Calculated properties

Crystal & Symmetry & Case & Functional & Remark & Result \\
\hline
calcium zinc oxysulfide & #186 & - & HSE06 & - & volume 17.5 Å³ per atom \\
fluorite zirconia & - & - & r2SCAN & - & energy relative to the P21/c structure 56.15 meV/atom \\
Mg$_{2}$HgO$_{3}$ & #131 & - & r2SCAN & - & formation energy -1.86 eV per atom \\
magnesium orthostannate & #55 & - & PBEsol+D3 & doubtful: it includes the strain energy of another functional's geometry & energy relative to the Fd-3m structure -5.01 meV/atom \\
ZrV$_{4}$Hf & #216 & - & optB88-vdW & - & volume 16.2 Å³ per atom \\
BaZnAsI & #166 & - & HSE06+D3 & - & lowest optical phonon at the zone centre (negative if imaginary) 26.22 cm⁻¹ \\
CaMgS$_{2}$ & #123 & +3.6% (001) biaxial strain, out-of-plane dimension fixed & LDA & - & energy relative to the unstrained cell 25.20 meV/atom; mean in-plane stress, positive in tension 5.417 GPa \\
Mo$_{7}$Rh & #123 & - & MACE-MPA-0 (machine-learned potential) & without LO-TO splitting & highest zone-center phonon frequency 215 cm⁻¹ \\
CoPdAu$_{2}$In & #156 & - & PBEsol & not the ground state & volume 17.6 Å³ per atom \\
Sn$_{3}$Si$_{3}$N$_{8}$ & #166 & - & HISS+SOC & - & lowest optical phonon at the zone centre (negative if imaginary) 180.9 cm⁻¹ \\
Mg2EuAs2 & P-3m1 & - & r²SCAN+SOC & - & density of states within about 0.2 eV of the Fermi level 0.869 states/eV per atom; largest spin moment on one atom 6.512 μB; largest orbital moment on one atom, in size 0.219 μB \\
TiPt$_{2}$Se$_{4}$Te$_{2}$ & #164 & under uniaxial strain of +2% in the [11$\bar{2}$0] direction & LDA & - & density of states within about 0.2 eV of the Fermi level 0.491 states/eV per atom; spin polarisation near the Fermi level 18.35 %; largest spin moment on one atom 0.159 μB \\